At the GGA-PBE level, In3P2Sb (C222_1, orthorhombic) (remark: doubtful: it includes the strain energy of another functional's geometry) shows an energy relative to the I-4m2 order of -8.875 meV/atom.

According to PBE0, GeSc2Te4 (Cccm, orthorhombic) (remark: doubtful: it includes the strain energy of another functional's geometry) has an energy relative to the I-4m2 order of 7.220 meV/atom.

According to GGA-PBEsol, CaMgNH (C2) (remark: doubtful: it includes the strain energy of another functional's geometry) has an energy relative to the I-4m2 order of -67.26 meV/atom.

At the Stillinger-Weber (force field) level, Hg3SeTe2 (C2221) shows an energy relative to the I-4m2 order of -2.173 meV/atom.

According to PET-OMat-S (machine-learned potential), Ga3As2Sb (C222_1, orthorhombic) has an energy relative to the I-4m2 order of -6.223 meV/atom.

At the PBE0 level, In2AlSb3 (C222_1, orthorhombic) (remark: doubtful: it includes the strain energy of another functional's geometry) shows an energy relative to the I-4m2 order of -5.777 meV/atom.

At the rigid-ion Morse (force field) level, MgZn2O3 (C222_1, orthorhombic) shows an energy relative to the I-4m2 order of -0.446 meV/atom.

According to MACE-MPA-0+D3(BJ) (machine-learned potential), InGa2As3 (C222, orthorhombic) has an energy relative to the I-4m2 order of 1.666 meV/atom.